DFT results

Compound; Case; Theory; Remark; Result
a-InGaZnO4 (cooling rate 3 K/ps); "In atom (bonded to 5 O; 2.82 Å from the defect) at an O vacancy (charge +2; the missing O was bonded to 2 In, 1 Ga and 1 Zn; nearest metals In at 2.0 Å, Zn at 2.1 Å, Ga at 2.3 Å, In at 2.8 Å and In at 2.8 Å)"; LAK on r²SCAN geometries; "such values missed their lab check, which had only other elements; a learned potential made the glass; includes a lasting rearrangement of the glass"; C_Q(¹¹⁵In) 85 MHz
a-In–Ga–Zn–O with cation ratio In:Ga:Zn = 2:2:1; "In atom (bonded to 6 O; to 5 O without the defect; 2.62 Å from the defect) at interstitial H (charge -1; as a hydroxyl; nearest metals In at 2.6 Å, In at 2.6 Å, In at 2.8 Å, Zn at 3.1 Å and In at 3.2 Å)"; r²SCAN; "such values missed their lab check, which had only other elements; a learned potential made the glass; metals trap two of the electrons, and in HSE06 such forms are almost never as stable as charge +1; includes a lasting rearrangement of the glass"; "C_Q(¹¹⁵In) 111 MHz; EFG asymmetry parameter η 0.82"